Simulation summary

With DFT (r2SCAN), we obtain for an O vacancy near the interface of amorphous La2O3 on amorphous HfO2 (3.5 Å into the amorphous La2O3 from interface 1, at a site bonded to 4 La) (remark: one site in one model; the glass itself may hold the carrier; a lower electronic state wasn't relaxed; the defect moves or rebonds away from this site; includes a wider rearrangement of the stack; not converged with the cell's size; a lower structure may be missing; the same calculation in HSE06 missed its lab check) a defect level (+2/0) above EV of a-La2O3 of 3.72 eV.
Calculations on H_i near the a-La2O3/a-SiO2 interface (site in a-SiO2 at 2.4 Å from interface no. 1, bound to 1 O in the +1 state and to 1 Si in the -1 state) with DFT (r2SCAN) (remark: one site in one model; includes a wider rearrangement of the stack; not converged with the cell's size; the same calculation in HSE06 missed its lab check) yield a defect level (+1/-1) above EV of a-La2O3 of 1.94 eV.